DFT results

Within DD-PBE0 on HSE06 geometries, the (Sc_Hf + N_O) complex in baddeleyite-type HfO2 (charge -1, spin 1/2, on the O site with 4 Hf at a mean 2.20 Å, about C1 symmetry, nucleus: Sc with 6 O at 2.02 to 2.24 Å and 1 N at 2.53 Å, part of the defect, 2.53 Å from the atom with the most spin) (remark: this charge is never the stable one) is found to have a Voronoi spin population of the atom of 0.026 electrons.
The point defect Cu_Ge in Ge (at the measured lattice, charge 0, spin 1/2, about Cs symmetry, nucleus: Ge with 4 Ge at 2.45 to 2.46 Å, 6.17 Å from the atom with the most spin, mean of 2 alike) was studied in DD-PBE0 on HSE06 geometries (remark: probably depends on the cell's size; sensitive to the k-mesh), where its Voronoi spin population of the atom equals 0.027 electrons.
The (V_P + Si_In) complex in InP (charge +1, spin 1/2, about Cs symmetry, nucleus: Si with 3 P at 2.28 Å, part of the defect and with the most spin) was studied in DD-PBE0 on HSE06 geometries, where its Voronoi spin population of the atom equals 0.488 electrons.
The (Ti_Si + Si_C) complex in 4H-SiC (4H polytype, charge -1, spin 1/2, on the quasi-cubic site of C and the quasi-cubic site of Si, about Cs symmetry, nucleus: Si with 4 C at 1.83 to 1.90 Å, 3.23 Å from the atom with the most spin, mean of 2 alike) was studied in PBEsol on HSE06 geometries, where its Voronoi spin population of the atom equals 0.008 electrons.
The point defect Cr_Ga in GaP (charge 0, spin 3/2, about C3v symmetry, nucleus: P with 3 Ga at 2.35 to 2.38 Å and 1 Cr at 2.36 Å, 2.36 Å from the atom with the most spin, mean of 3 alike) was studied in PBEsol on HSE06 geometries, where its Voronoi spin population of the atom equals -0.051 electrons.
Al on Zr's site next to Si on Zr's site in monoclinic ZrO2 (space group P21/c) (charge 0, spin 1/2, about C1 symmetry, nucleus: Si with 4 O at 1.64 to 1.66 Å, part of the defect, 2.89 Å from the atom with the most spin) was studied in PBEsol on HSE06 geometries (remark: a lower, rearranged state exists), where its Voronoi spin population of the atom equals -0.003 electrons.
Within DD-PBE0 on HSE06 geometries, the point defect Si_Al in theta-Al2O3 (charge 0, spin 1/2, on the Al site with 4 O at a mean 1.77 Å, about C1 symmetry, nucleus: Si with 4 O at 1.69 to 1.75 Å, part of the defect and with the most spin) (remark: this charge is never the stable one) is found to have a Voronoi spin population of the atom of 0.376 electrons.
Within DD-PBE0 on HSE06 geometries, Al on Y's site next to a vacancy of O in cubic Y2O3 (space group Ia-3) (charge -1, spin 1/2, on the Y site with 6 O at a mean 2.28 Å, about C1 symmetry, nucleus: Y with 5 O at 2.18 to 2.34 Å, 4.12 Å from the atom with the most spin) is found to have a Voronoi spin population of the atom of 0.202 electrons.
Within HSE06 hybrid DFT, Ge on La's site next to Ge on La's site in hexagonal La2O3 (space group P-3m1) (charge -1, spin 1/2, about C1 symmetry, nucleus: La with 7 O at 2.30 to 2.93 Å, 3.82 Å from the atom with the most spin) (remark: this charge is never the stable one) is found to have a Voronoi spin population of the atom of 0.007 electrons, a spin-up minus spin-down s occupation in the atom's PAW sphere of 0.001 electrons, a l = 1 component of the spin population in the atom's PAW sphere of 0.001 electrons, a d contribution to the site's PAW-sphere spin magnetisation of 0.003 electrons and a f component of the site's PAW-sphere spin magnetisation of 0.001 electrons.
Within PBEsol on HSE06 geometries, F on O's site next to Ti on Hf's site in HfZrO4 (space group Pc) (polar orthorhombic phase, Hf and Zr in alternate (001) planes, charge -1, spin 1, on the O site with 2 Hf and 1 Zr at a mean 2.11 Å, about C1 symmetry, nucleus: Hf with 7 O at 2.06 to 2.29 Å, 3.5 Å from the atom with the most spin) is found to have a Voronoi spin population of the atom of 0.007 electrons.
Within DD-PBE0 on HSE06 geometries, the (Zr_Al + Si_Al) complex in AlN (charge +1, spin 1/2, about C1 symmetry, nucleus: Zr with 5 N at 2.03 to 2.73 Å, part of the defect and with the most spin) is found to have a Voronoi spin population of the atom of 0.612 electrons.
The (P_Si + Al_Si) complex in Si2N2O (space group Cmc2_1, no. 36) (charge +1, spin 1/2, about C1 symmetry, nucleus: Si with 1 O at 1.62 Å and 3 N at 1.70 to 1.76 Å, 1.76 Å from the atom with the most spin) was studied in HSE06 hybrid DFT, where its Voronoi spin population of the atom equals -0.002 electrons, its spin-up minus spin-down s occupation in the atom's PAW sphere equals -0.003 electrons, its l = 1 component of the spin population in the atom's PAW sphere equals -0.008 electrons and its d contribution to the site's PAW-sphere spin magnetisation equals 0.003 electrons.
Within PBEsol on HSE06 geometries, Au on Si's site next to interstitial Fe in diamond cubic Si (space group Fd-3m) (charge 0, spin 3/2, about Cs symmetry, nucleus: Fe with 9 Si at 2.40 to 2.91 Å and 1 Au at 2.56 Å, part of the defect and with the most spin) (remark: another electronic state than HSE06's; not a gapped ground state in this method) is found to have a Voronoi spin population of the atom of 2.052 electrons.
The (V_Si + Sn_Ge) complex in zinc-blende SiGe (an ordered alloy, charge -1, spin 1/2, about Cs symmetry, nucleus: Si with 4 Ge at 2.40 to 2.46 Å, 4.54 Å from the atom with the most spin) was studied in HSE06 hybrid DFT (remark: sensitive to the k-mesh), where its Voronoi spin population of the atom equals -0.009 electrons, its spin-up minus spin-down s occupation in the atom's PAW sphere equals -0.001 electrons and its l = 1 component of the spin population in the atom's PAW sphere equals -0.002 electrons.
Within DD-PBE0 on HSE06 geometries, the point defect Fe_i in GaAs (charge +1, spin 3/2, about C3v symmetry, nucleus: Ga with 4 As at 2.45 to 2.47 Å, 4.74 Å from the atom with the most spin, mean of 3 alike) is found to have a Voronoi spin population of the atom of 0.005 electrons.
The (Si_C + Mg_C) complex in C (space group Fd-3m, no. 227) (charge +1, spin 1/2, about Cs symmetry, nucleus: Si with 3 C at 1.82 Å and 1 Mg at 2.23 Å, part of the defect, 2.38 Å from the atom with the most spin) was studied in r2SCAN on HSE06 geometries (remark: probably depends on the cell's size), where its Voronoi spin population of the atom equals -0.001 electrons.
Within DD-PBE0 on HSE06 geometries, the (Ti_Hf + Al_Si) complex in hafnon (HfSiO4) (charge 0, spin 1/2, about Cs symmetry, nucleus: Al with 4 O at 1.70 to 1.83 Å, part of the defect, 1.83 Å from the atom with the most spin) is found to have a Voronoi spin population of the atom of -0.004 electrons.
Within HSE06 hybrid DFT, the point defect Ru_In in c-In2O3 (charge +1, spin 1, on the In site with 6 O at a mean 2.18 Å, about Ci symmetry, nucleus: In with 6 O at 2.12 to 2.29 Å, 3.34 Å from the atom with the most spin, mean of 2 alike) is found to have a Voronoi spin population of the atom of 0.009 electrons, a spin-up minus spin-down s occupation in the atom's PAW sphere of 0.005 electrons, a l = 1 component of the spin population in the atom's PAW sphere of 0.005 electrons and a d contribution to the site's PAW-sphere spin magnetisation of 0.001 electrons.
Within PBEsol on HSE06 geometries, the (Si_N + C_N) complex in beta-Si3N4 (space group P6_3/m, no. 176) (charge -1, spin 1/2, on the N site with 3 Si at a mean 1.73 Å and the N site with 3 Si at a mean 1.73 Å, about C1 symmetry, nucleus: Si with 3 N at 1.73 to 1.74 Å and 1 Si at 2.19 Å, 3.55 Å from the atom with the most spin) (remark: this charge is never the stable one) is found to have a Voronoi spin population of the atom of 0.020 electrons.
Tc on Sn's site in rutile SnO2 (space group P42/mnm) (charge +1, spin 1, about C2h symmetry, nucleus: Tc with 6 O at 1.94 to 1.99 Å, part of the defect and with the most spin) was studied in PBEsol on HSE06 geometries, where its Voronoi spin population of the atom equals 1.452 electrons.
Within r2SCAN on HSE06 geometries, the (V_Ga + Hf_Ga) complex in β-Ga2O3 (charge -1, spin 1/2, on the Ga site with 4 O at a mean 1.84 Å and the Ga site with 4 O at a mean 1.84 Å, about Cs symmetry, nucleus: Hf with 6 O at 2.04 to 2.08 Å, part of the defect, 3.74 Å from the atom with the most spin) (remark: this charge is never the stable one) is found to have a Voronoi spin population of the atom of 0.000 electrons.
The point defect Tc_Mg in MgO (charge +1, spin 1, about D4h symmetry, nucleus: Tc with 6 O at 2.05 to 2.12 Å, part of the defect and with the most spin) was studied in DD-PBE0 on HSE06 geometries, where its Voronoi spin population of the atom equals 1.660 electrons.
The (Y_Zr + Y_Zr) complex in zircon (ZrSiO4) (charge -1, spin 1/2, about Cs symmetry, nucleus: Si with 4 O at 1.58 to 1.68 Å, 1.68 Å from the atom with the most spin) was studied in HSE06 hybrid DFT, where its Voronoi spin population of the atom equals -0.013 electrons, its spin-up minus spin-down s occupation in the atom's PAW sphere equals -0.004 electrons, its l = 1 component of the spin population in the atom's PAW sphere equals -0.011 electrons and its d contribution to the site's PAW-sphere spin magnetisation equals -0.002 electrons.